rutile-phase TiO2 containing 1 Sc and 1 Ta in place of Ti atoms per 16 formula units (lowest arrangement found, stress-free, space group Fmm2) was studied in r²SCAN+rVV10 (remark: not checked against measurements; its symmetry isn't settled), where its maximum displacement of oxygen atoms from their ideal sites equals 0.12 Å.